| crystal | theory | remark | adsorption energy from the free atom (negative if bound) [eV] |
|---|---|---|---|
| lone Ru adatom on the W-alloyed Co(0001) surface, with W in 25% of top-layer sites | RPBE | the same calculation in r2SCAN+rVV10 missed its lab check on metal adatoms; functionals disagree on its spin; the added element's arrangement is assumed | -4.726 |
| a single Cu adatom on Mo(110) with Sb in a quarter of its top layer | RPBE | the same calculation in r2SCAN+rVV10 missed its lab check on metal adatoms; the added element's arrangement is assumed | -2.472 |
| single Cu adatom on Cu(111) with 25% of the surface-layer atoms replaced by Co | DFT (PBEsol) | the same calculation in r2SCAN+rVV10 missed its lab check on metal adatoms; the program warned about an electronic state; the added element's arrangement is assumed | -3.237 |
| lone Rh ad-atom on Ru(10-10) | r2SCAN+rVV10 | this method missed its lab check on metal adatoms; the slab's magnetism may be an artefact | -5.591 |
| single Os atom adsorbed on monolayer MoS2 | DFT (PBEsol) | the same calculation in r2SCAN+rVV10 missed its lab check on metal adatoms | -3.794 |
| one Al atom adsorbed on Si(111) with each topmost Si atom capped by a single H | r2SCAN+rVV10 | this method missed its lab check on metal adatoms; the adatom is only metastable, as it can react with the surface; may depend on the cell and k-mesh | -0.839 |
| lone Ru adatom on the Si-alloyed Ta(110) surface, with Si in 25% of top-layer sites | r2SCAN+rVV10 | this method missed its lab check on metal adatoms; the added element's arrangement is assumed | -7.004 |
| single rhodium adatom on two pseudomorphic layers of Ru on Rh(111) | r2SCAN+rVV10 | this method missed its lab check on metal adatoms; the slab's magnetism may be an artefact; the added element's arrangement is assumed | -4.919 |
| lone Ru adatom on the Sn-alloyed W(110) surface, with Sn in 25% of top-layer sites | RPBE | the same calculation in r2SCAN+rVV10 missed its lab check on metal adatoms; the added element's arrangement is assumed | -5.269 |
| adsorbed Cu monomer on Ge(100)-(2×1) with one H at each end of every surface dimer | rev-vdW-DF2 | the same calculation in r2SCAN+rVV10 missed its lab check on metal adatoms; the adatom is metastable, as it's lower once it enters or rearranges the surface | -1.496 |
| lone indium adatom on the graphene surface | rev-vdW-DF2 | the same calculation in r2SCAN+rVV10 missed its lab check on metal adatoms | -0.900 |
| lone tantalum adatom on otherwise adsorbate-free β-Mo2N(001) | r2SCAN+rVV10 | this method missed its lab check on metal adatoms; the adatom is metastable, as it's lower once it enters or rearranges the surface; the slab's magnetism may be an artefact | -6.281 |
| single Pd atom adsorbed on clean TiN(100) | RPBE | the same calculation in r2SCAN+rVV10 missed its lab check on metal adatoms; the program warned about an electronic state | -1.839 |
| single In atom adsorbed on clean InP(110) | HSE06+D3(BJ)//r2SCAN+rVV10 | the same calculation in r2SCAN+rVV10 missed its lab check on metal adatoms | -2.115 |
| single W atom adsorbed on clean AlN(10-10) | r2SCAN+rVV10 | this method missed its lab check on metal adatoms | -3.281 |
| single Ir adatom on Ir(111) with 25% of the surface-layer atoms replaced by Si | DFT (PBEsol) | the same calculation in r2SCAN+rVV10 missed its lab check on metal adatoms; the added element's arrangement is assumed | -6.944 |
| single Pt atom adsorbed on monolayer WSe2 | DFT (PBEsol) | the same calculation in r2SCAN+rVV10 missed its lab check on metal adatoms | -3.176 |
| a single Si adatom on bare CoSi2(111), ending in a Si-Co-Si trilayer | r2SCAN+rVV10 | not checked against measurements | -5.310 |
| a single Si adatom on Ti(0001) | RPBE | not checked against measurements | -4.699 |
| single Ru atom adsorbed on clean TaC(100) | RPBE | the same calculation in r2SCAN+rVV10 missed its lab check on metal adatoms | -4.196 |
| a single B adatom on Ag(111) | DFT (PBEsol) | not checked against measurements | -3.712 |
| a single Cu adatom on Au(111) | DFT (PBEsol) | the same calculation in r2SCAN+rVV10 missed its lab check on metal adatoms | -3.033 |